Simulation summary

r²SCAN gives triclinic Mn$_3$HgTe$_4$ (P1) (remark: doubtful) an electron effective mass of 0.63 m_e.
GGA-PBEsol predicts that monoclinic InAl$_3$Ga$_3$P$_4$Sb$_3$ (Cm) (remark: doubtful: the gap is so narrow that the bands may be inverted) has an electron effective mass of 0.34 m_e.
GGA-PBEsol gives rhombohedral CaPbSSe (R3m) an electron effective mass of 0.22 m_e.
r²SCAN+rVV10 predicts that orthorhombic CdAlAsO (Pca2$_1$) has an electron effective mass of 0.14 m_e.
r²SCAN+rVV10 predicts that monoclinic Lu$_2$HfO$_5$ (C2/c) (remark: doubtful) has an electron effective mass of 0.47 m_e.
r²SCAN-L predicts that rhombohedral In$_2$Ga$_3$P$_4$As (R3m) has an electron effective mass of 0.08 m_e.
SCAN+rVV10 gives Ga3AlSbAs3 (Amm2) an electron effective mass of 0.06 m_e.
GGA-PBEsol predicts that CaAl2B2O7 (R32) has an electron effective mass of 0.54 m_e.
GGA-PBEsol gives monoclinic GaSc$_2$AlN$_4$ (Cm) an electron effective mass of 0.39 m_e.
HISS gives chalcopyrite lithium gallium diselenide an electron effective mass of 0.26 m_e.
r²SCAN gives rhombohedral CsAgBr$_2$ (R$\bar{3}$m) an electron effective mass of 0.32 m_e.
LDA predicts that Rb2KTlCl4 (P2/m) has an electron effective mass of 0.59 m_e.
BLYP gives hexagonal Mg$_3$BeO$_4$ (P6$_3$mc) an electron effective mass of 0.42 m_e.
MGGAC predicts that tetragonal ordered InP$_{0.4}$As$_{0.6}$ (I$\bar{4}$m2) has an electron effective mass of 0.08 m_e.
LDA predicts that hexagonal ordered In$_{0.25}$Al$_{0.75}$Se (P6$_3$mc) has an electron effective mass of 0.45 m_e.
r²SCAN-L gives ZrTiS2Se2 (P3m1) an electron effective mass of 1.12 m_e.
r²SCAN gives In3P2As (Pmm2) an electron effective mass of 0.05 m_e.
TASK gives KNa2Cu3P2 (R-3m) an electron effective mass of 0.23 m_e.
rVV10 predicts that trigonal HfSn$_2$S$_4$Se$_2$ (P$\bar{3}$m1) has an electron effective mass of 0.44 m_e.
r²SCAN+rVV10 predicts that monoclinic HfCl$_2$IBr (Pc) (remark: doubtful) has an electron effective mass of 2.11 m_e.
BLYP gives triclinic TlGaCl$_5$F (P1) an electron effective mass of 0.49 m_e.
BEEF-vdW predicts that tetragonal Rb$_2$AuBr (P4/mmm) (remark: doubtful) has an electron effective mass of 0.36 m_e.
rev-vdW-DF2 predicts that Li3Cl2At (Imm2) has an electron effective mass of 0.39 m_e.
GAM gives monoclinic magnesium wolframate (P2$_1$/c) an electron effective mass of 0.81 m_e.